{"formula": "wurtzite AlN", "sg": "P63mc, hexagonal", "case": "defect pair of a C atom occupying a N lattice site and a Hf atom occupying an Al lattice site, charge -1, spin 1/2, about Cs symmetry, nucleus: Al with 4 N at 1.85 to 1.91 Å, 5.29 Å from the atom with the most spin", "xc": "r2SCAN on HSE06 geometries", "quadrupole coupling eQVzz/h of ²⁷Al [MHz]": 2.35, "net spin on the atom (in its Voronoi cell) [electrons]": 0.013}